DFT results

Calculations on the potassium sodium silver telluride K3Na2AgTe3 [Amm2] with r2SCAN (remark: doubtful: the cell and its end members may not have kept one structure) yield a formation energy referenced to the P-62m phases of KNaTe and KAgTe of 4.106 meV atom⁻¹. Calculations on the potassium sodium silver telluride K3NaAg2Te3 [Amm2] with SevenNet-l3i5 (machine-learned potential) (remark: doubtful: the cell and its end members may not have kept one structure) yield a formation energy referenced to the P-62m phases of KNaTe and KAgTe of 6.179 meV atom⁻¹.